- m-ZrO2(-111), clean surface, reaction Zr* + 2 In(CH3)3(g) → [2 In in Zr's place, with 2 CH3 adsorbed]* + Zr(CH3)4(g) at a top Zr atom (originally bonded to 6 O), 1.33 nm² cell: r2SCAN+rVV10 (remark: not checked against measurements; a state may be metastable) reaction energy ΔE of the surface conversion 2.56 eV